Computed values

| formula | symmetry | case | theory | remark | result | experiment |
|---|---|---|---|---|---|---|
| h-MgO | - | - | r²SCAN+rVV10 | - | mass density 3.06 g cm⁻³; atomization energy per atom 5.28 eV per atom | MgO (Fm-3m): cohesive energy = 998.5 kJ/mol, or 5.174 eV per atom (standard enthalpy of atomization); MgO (magnesia, Fm-3m): density = 3.58 g/cm³ |
| chalcopyrite P2SiZn (110) | I-42d | - | the study of adsorption in HSE06 (starting from r²SCAN+rVV10's structures) | - | HSE06 ΔE_ads(H) -0.07 eV | - |
| scheelite-type KO4Ru | - | - | DFT-r2SCAN | - | formation energy -1.23 eV per atom | - |
| antiperovskite AlCSc3 | - | - | DFT-r2SCAN | - | surface energy γ of the lowest-energy face in its most stable termination 1.43 J/m2; work function ϕ of the energetically favoured termination of the easiest-to-form crystal face 3.32 eV | - |
| Bi5Ca3Pd6 | Immm | neutral V_Bi | DFT-r2SCAN | - | change in net spin moment caused by a single vacancy 0.00 Bohr magnetons | - |
| Cr2GaN MAX phase | - | - | DFT-r2SCAN | - | B_0 152 GPa | - |
| GeN3Sc4 | P6_3/mmc | element: N | r²SCAN, initial state alone | - | mean N 1s core-electron binding energy (CEBE) neglecting final-state effects 396.14 eV; span of 1s core-level energies over all nitrogen sites without final-state effects 0.19 eV | - |
| AgCdInS3 | Cm | - | DFT-r2SCAN | - | clamped-ion permittivity ε_∞ computed with the r2SCAN functional 6.38 | - |
| AlCrO3 | P2_1/m | - | DFT-r2SCAN | - | theoretical minimum direct energy gap 2.68 eV | - |
| BrCN3Pr2 | Cmmm | - | DFT-HSE06 | - | cell volume per atom 18.2 Å3/atom | - |
| Zr4Ni2N | Fd-3m | (331) surface, no spin | DFT-PBEsol | - | E_surf 2.22 J/m2 | - |
| PdSeSn (100) | P2_13 | - | r²SCAN+rVV10 | - | E_surf 0.89 J/m2 | - |
| GaLaTe2 | P2_1/m | - | DFT-r2SCAN | - | mass density 6.43 g cm⁻³; E_compound − E_competing phases 39 meV/atom; atomization energy per atom 4.08 eV per atom | - |
| Cu3Au-type Ir3Ti | - | neutral V_Ti | DFT-r2SCAN | - | change in net spin moment caused by a single vacancy 0.00 Bohr magnetons | - |
| AlMgPd2 | P4/mmm | - | DFT-r2SCAN | - | cell volume per atom 15.0 Å3/atom | - |
| Ag4Ge2HgS7 (33-2) | Cc | - | r²SCAN+rVV10 | perhaps lowered by a distortion | E_surf 0.46 J/m2 | - |
| VMoC | P3m1 | interstitial S | DFT-r2SCAN | with the framework broken | binding energy of a single interstitial S atom -0.81 eV | - |
| Ag4Mg3Sn | P4/mmm | - | DFT-r2SCAN | - | formation energy -0.14 eV per atom | - |
| Ga4MnRu5 | P4/mmm | - | DFT-r2SCAN | - | B_0 222 GPa | - |
| CaO6Sb2 | P4_2/mnm | - | DFT-HSE06 | - | theoretical minimum direct energy gap 2.74 eV; mass density 5.67 g cm⁻³; E_compound − E_competing phases 121 meV/atom | - |
| CeRu4Sb12 | Im-3 | (100) surface | DFT-r2SCAN | - | E_surf 0.93 J/m2 | - |
| Mg16Hf7NbO32 | C2/m | (100) surface | DFT-r2SCAN | - | E_surf 1.16 J/m2 | - |
| LiZnI3 | Cmc21 | (130) surface | r²SCAN+rVV10 | - | E_surf 0.24 J/m2 | - |
| Li18O36PtTa17 | P3m1 | - | DFT-r2SCAN | - | mass density 9.57 g cm⁻³; E_compound − E_competing phases 84 meV/atom; atomization energy per atom 6.29 eV per atom | - |